With HSE06, we obtain for Ga on Zr's site next to a vacancy of O in monoclinic ZrO2 (P21/c) (charge +2, spin 1/2, on the O site with 3 Zr at a mean 2.09 Å, about C1 symmetry, nucleus: Zr with 7 O at 2.03 to 2.68 Å, 2.68 Å from the atom with the most spin) (remark: the isotropic part is numerically unsure by about 3 MHz; the isotropic part lacks core polarization) an a$_{iso}$(⁹¹Zr) of 2.82 MHz.